Calculated properties

compound & symmetry & system & theory & remark & result \\
\hline
Ga$_5$MoHf$_2$ & I4/mmm, tetragonal & - & HSE06 & - & electronic density of states near the Fermi level (within about 0.4 eV) 0.395 states/eV per atom \\
PtHf$_3$S$_8$ & P2/m, monoclinic & isolated sheet, N = 2 layers & r2SCAN & - & m$_h$* (harmonic average over directions) 0.505 m0 \\
Sn$_2$Pt$_2$NbSc & Pmn2$_1$, orthorhombic & neutral interstitial Sc (Sc$_{\mathrm{i}}$), supercell size: 24 atoms, reference: pure elements & r2SCAN & - & E$_f$ -0.12 eV \\
Rh$_2$Ti$_2$Y & I4/mmm, tetragonal & neutral vacancy on the Y sublattice (V$_{\mathrm{Y}}$), supercell size: 25 atoms, reference: pure elements & HSE06 & doubtful: it includes the strain energy of another functional's geometry & E$_f$ 3.83 eV \\
ZnAu$_2$Ni & P4mm, tetragonal & - & r²SCAN+rVV10 & - & formation energy -0.09 eV/atom \\
NbTiSi & P-62m, hexagonal & - & LDA & doubtful: it includes the strain energy of another functional's geometry & formation energy -0.71 eV/atom \\
PbCa$_3$H$_2$ & Cmcm, orthorhombic & (110) face, 13.9-Å-thick slab & PBEsol & - & work function Φ 2.91 eV \\
Cd$_2$BaCs$_2$Se$_4$ & C2/m, monoclinic & Cl at the Se position (Cl$_{\mathrm{Se}}$) (3-fold site), 1/12 substitution & evGW0@r²SCAN & doubtful & calculated maximum gap around the Fermi energy 1.152 eV \\
Ir3Zn & I4/mmm & (100) surface, 3.8 Å film & r²SCAN+D3(BJ) & - & electronic density of states near the Fermi level (within about 0.2 eV) 0.858 states/eV per atom \\
WSnO$_5$ & C2, monoclinic & Bi at the Sn position (Bi$_{\mathrm{Sn}}$), 1/4 substitution & optB86b-vdW & doubtful & net spin magnetic moment per cell 0.259 μB; maximum site-projected spin moment 0.054 μB \\
Co$_4$Sb$_4$Te$_3$S & P1, triclinic & - & MACE-MPA-0 (machine-learned potential) & - & formation energy -0.23 eV/atom \\
Zn$_2$BeTeSe$_2$ & Cm, monoclinic & - & r2SCAN & - & polycrystalline transverse sound velocity 2.525 km/s; Debye temperature from elastic constants 295.6 K \\
AuRh$_2$Hf$_2$ & P4/mbm, tetragonal & - & r²SCAN+SOC & doubtful & electronic density of states near the Fermi level (within about 0.2 eV) 0.721 states/eV per atom \\
Ta$_2$Si & I4/mcm, tetragonal & Fe at the Si position (Fe$_{\mathrm{Si}}$), 1/8 substitution & r2SCAN & - & lattice parameter a 6.177 Å; unit cell dimension c 5.020 Å; average bond length at the dopant site (10 nearest neighbors) 2.563 Å; relative variation of the volume per atom -0.298 % \\
SnPbTe$_2$ & R3m, rhombohedral & (11-20) face, 4.4-Å-thick slab & PBEsol & - & VBM depth below vacuum 4.78 eV \\
Nb$_4$Ta$_3$C$_3$N$_4$ & P3m1, trigonal & O at the N position (O$_{\mathrm{N}}$) (site 2 of 4), 25% O doping & PBEsol+DMFT & - & maximum dynamically screened moment of a d shell in the paramagnetic state 0.123 μB; largest equal-time local magnetic moment of any d shell 1.626 μB \\
CuPt$_3$Y$_2$ & P6$_3$/mmc, hexagonal & (10-10) face, 9.4-Å-thick slab & BEEF-vdW & - & work function Φ 3.66 eV \\
Ba$_5$Sb$_4$ & Cmce, orthorhombic & (001) face, 13.5-Å-thick slab & r2SCAN & - & surface energy γ 0.42 J m-2 \\
La$_2$Mg$_3$Sr & P4/mmm, tetragonal & - & r2SCAN & - & volume 33.2 Å³ per atom \\
NiPtBa$_6$ & P-31c, trigonal & - & PET-OMat-S (machine-learned potential) & - & c$_{44}$ 7.14 GPa; Poisson's ratio (Hill) 0.265; isotropic aggregate V$_P$ 2.216 km/s; polycrystalline transverse sound velocity 1.254 km/s; Debye temperature from elastic constants 113.4 K \\
Ir$_2$LaSrGe$_4$ & Amm2, orthorhombic & (010) face, 8.8-Å-thick slab & HSE06 & - & electronic density of states near the Fermi level (within about 0.2 eV) 0.451 states/eV per atom \\
HfTaSn$_{2}$S$_{8}$ & C2/m, #12 & Sb substituting for Sn, on 1 of 4 sublattice sites & rev-vdW-DF2 & - & electronic density of states near the Fermi level (within about 0.4 eV) 0.309 states/eV per atom \\
ZnSe & P4$_2$/mnm, tetragonal & (101) face, 10.4-Å-thick slab & r2SCAN & - & mean distance to the closest neighbouring atom 2.384 Å; distance between the top and bottom atomic planes of the slab 8.755 Å; closest atom–atom distance 2.338 Å \\
SnGe$_2$Te$_3$ & P3m1, trigonal & isolated sheet, 1-layer-thick film & r²SCAN+rVV10 & doubtful & work function Φ 3.71 eV \\